Simulation summary

low-density non-crystalline InGaZnO₄ (mass density 5.53 g/cm³), O atom (bonded to 2 Ga and 1 Zn; 3.28 Å from the defect) at interstitial H (charge -1; as H on metal; nearest metals Zn at 1.6 Å, Zn at 1.7 Å, Zn at 2.5 Å, Zn at 2.9 Å and Zn at 3.1 Å) | r2SCAN (remark: not checked against measurements; a learned potential made the glass; usually not the lowest form at this charge; includes a lasting rearrangement of the glass; without the cell's charged background, about 0.2 eV higher per unit of positive charge; with the core hole its sign may differ) | O 1s XPS binding energy shift (initial-state approximation) referenced to the mean of all O sites in the defect-free film 0.22 eV | initial-state oxygen 1s core-electron binding energy minus that of the same atom without the defect 0.00 eV